Simulation summary

| Compound | Case | Theory | Remark | Result |
|---|---|---|---|---|
| CH$_3$N(CH$_3$)CH$_2$CHN(CH$_3$)CH$_3$(ads) → CH$_3$N(CH$_3$)CH$_2$CHN(CH$_2$)CH$_3$(ads) + H(ads) on CoAl(110) with mixed Al/Co termination | - | RPBE//rev-vdW-DF2 | not checked against measurements | reaction energy (each species adsorbed separately) -0.41 eV |
| amorphous Al$_2$O$_3$ with 7.2 OH/nm² | reaction O-H* + Hf(NMe2)4 → O-Hf(NMe2)3* + HNMe2 (Hf(NMe2)4 = tetrakis(dimethylamido)hafnium) at a full inhibitor layer of ethanol (bound by EtOH + OH* → C2H5O* + H2O; 5.4 per nm²), less one molecule per cell,, supercell area of 1.11 nm² | r²SCAN+rVV10 | not checked against measurements; one patch of a glass that a learned potential made; the slab has a lower form | reaction energy (from the separated reactants to the adsorbed products) -0.26 eV; reaction energy (from the separated reactants to the separated products) 0.35 eV |
| the reaction MoBr* → Mo* + Br* on Mo(321) | - | rev-vdW-DF2 | this method puts whole depositions too far uphill | reaction energy (each species adsorbed separately) -0.01 eV |
| cyclo[CH(SiCl)CHCHCHCH]* ⟶ cyclo[CH(Si)CHCHCHCH]* + Cl* on Mo$_3$Si(110) with Si termination | - | RPBE//rev-vdW-DF2 | not checked against measurements | reaction energy (each species adsorbed separately) -0.04 eV |
| formation of cyclo[CH$_2$CH$_2$CH$_2$CHCH$_2$CH$_2$CHCH]* and H* from cyclo[CH$_2$CH$_2$CH$_2$CH$_2$CH$_2$CH$_2$CHCH]* on the Si termination of PtSi(011) (lattice constants b < a < c) | - | optB88-vdW//rev-vdW-DF2 | not checked against measurements | reaction energy (each species adsorbed separately) -0.17 eV |
| clean ruthenium (0001) surface | reaction [C4H9S]* + MoO2Cl2 → Cl* + [C4H9S]MoO2Cl* at a full inhibitor layer of butanethiol (bound by BuSH → C4H9S* + ½ H2; 5.7 per nm²), less one molecule per cell,, supercell area of 1.57 nm² | r²SCAN+rVV10 | not checked against measurements; the separated products may be too high | reaction energy (from the separated reactants to the separated products) 1.23 eV |
| β-Si$_3$N$_4$(0001) with 6.0 OH/nm² and 6.0 NH/nm² | reaction O-H* + RuCpEt(CO)2 → O-Ru(C5H5)(CO)2* + C2H6 (RuCpEt(CO)2 = dicarbonyl(cyclopentadienyl)(ethyl)ruthenium), supercell area of 1.50 nm² | optB88-vdW//r²SCAN+rVV10 | not checked against measurements; the slab has a lower form | reaction energy (from the separated reactants to the adsorbed products) -1.28 eV; reaction energy (from the separated reactants to the separated products) -0.92 eV; desorption energy of the gaseous product 0.36 eV |
| CHCHCHCHCHCH* → CHCHCHCHCHC* + H* on Co(0001) | - | RPBE//rev-vdW-DF2 | not checked against measurements | reaction energy (each species adsorbed separately) 0.01 eV |
| elementary step AlCl3F* → AlCl2F* + Cl* at the Al/Rh-terminated (110) surface of RhAl | - | RPBE//rev-vdW-DF2 | this method puts whole depositions too far uphill | reaction energy (each species adsorbed separately) -0.19 eV |
| surface reaction AlH(CH$_3$)$_2$_ads → AlH(CH$_3$)_ads + CH$_3$_ads at the Al/Ni-terminated (110) surface of NiAl | - | RPBE//rev-vdW-DF2 | this method puts whole depositions too far uphill | reaction energy (each species adsorbed separately) 0.39 eV |
| N$_2$O* → N$_2$* + O* on Ni(111) | - | r²SCAN+rVV10//rev-vdW-DF2 | not checked against measurements | reaction energy (each species adsorbed separately) -2.68 eV |
| α-cristobalite SiO$_2$(101) with 4.9 Q3 silanols (single Si-OH) per nm² | reaction O-Hf(NEtMe)3* + OH → O-Hf(NEtMe)2(NMeCHMe)* + H2O (hydrogen abstraction by a radical; following O-H* + Hf(NEtMe)4 → O-Hf(NEtMe)3* + HNEtMe; the grafted Hf is bonded to one O and one OH of the surface), surface supercell of 1.63 nm² | RPBE//r²SCAN+rVV10 | not checked against measurements | reaction energy (from the separated reactants to the separated products) -1.43 eV |
| reaction SiCl2SiCl3* → SiCl3* + SiCl2* on Si-terminated tetragonal MoSi2(112) precovered with 3.2 CH per nm² | A = 1.24 nm² | r²SCAN+rVV10//rev-vdW-DF2 | not checked against measurements; the surface itself rearranges | reaction energy (each species adsorbed separately) -0.80 eV |
| (2×1)-reconstructed Si(100) carrying one H on every dimer atom | etch step (*O)2(*SiH)SiH + H(g) → (*O)2SiH2 + *SiH• (H• breaking the Si-Si dimer bond; O inserted in two of its back bonds), cell area 1.18 nm² | rev-vdW-DF2//r²SCAN+rVV10 | not checked against measurements | reaction energy (from the separated reactants to the product) -1.59 eV |
| amorphous HfO$_2$ with 6.7 OH/nm² | reaction OH* + imidazole → N2C3H3* + H2O, supercell area of 1.19 nm² | r²SCAN+rVV10 | not checked against measurements; one patch of a glass that a learned potential made | reaction energy (from the separated reactants to the adsorbed products) -0.95 eV; reaction energy (from the separated reactants to the separated products, with the surface annealed) 0.62 eV |
| amorphous InGaZnO4 with 6.9 OH per nm² | reaction O-[C3H9Si]* + MoO2Cl2 → O-MoO2Cl* + [C3H9Si]Cl at a full inhibitor layer of (dimethylamino)trimethylsilane (bound by SiMe3(NMe2) + H* → SiC3H9* + C2H7N; 3.4 per nm²), less one molecule per cell,, 1.16 nm² cell | ωB97M-V//r²SCAN+rVV10 | not checked against measurements; one patch of a glass that a learned potential made; other bonds change too; the slab has a lower form | reaction energy (from the separated reactants to the adsorbed products) -0.82 eV; reaction energy (from the separated reactants to the separated products) -0.33 eV |